DFT results

ZB gallium arsenide, complex of a substitutional Te impurity at the As site and a H interstitial, in the q = 0 charge state; r²SCAN (remark: such values missed their lab check; one k-point can split like atoms by about 0.3 eV); As 3d binding-energy shift from the defect-free crystal in the initial-state approximation (average of 3 atoms 2.5 Å from the defect center) -0.15 eV; As 3d binding-energy shift from the defect-free crystal in the initial-state approximation (average of 3 atoms 4.6 Å from the defect center) -0.08 eV; initial-state shift in As 3d core-electron binding energy (ΔCEBE) from its perfect-crystal value, for a single atom 4.8 Å from the defect center 0.06 eV